Simulation summary

Compound & System & Theory & Remark & Ga 2p3/2 BE (vs. E_vac of the adsorbate-free surface, one-point calibration to experiment) [eV] \\
\hline
clean (010) surface of β-Ga2O3 & surface Ga atom (bonded to 4 O; 0.1 Å below the adsorbate-free surface's top heavy atom; one of 2 alike) beside reacted B2H6 (split into B2H5 (on O) and H (on Ga)), coverage 0.73 per nm² & r2SCAN ΔSCF on r2SCAN+rVV10 geometries & its lab check passed, but had no case like this; the surface is metastable, as it has a lower form; its calibration, in a metal, may not carry over; other products may be lower & 1123.23 \\
hydroxylated w-ZnO(0001) with a bridging OH coverage of 5.6 nm⁻² & Ga atom (in Cl2Ga; bonded to 2 Cl, and to 2 O of the surface) of the adsorbed product of the step O-H* + GaCl3 → O-GaCl2* + HCl, coverage 0.92 per nm² & HSE06 ΔSCF on r2SCAN+rVV10 geometries & its lab check passed, but had no case like this; the slab has an unscreened polarization field; the slab's own field lowers the top's lines by roughly 0.2 eV against the substrate's; its calibration, in a metal, may not carry over; the product may have lower forms & 1121.24 \\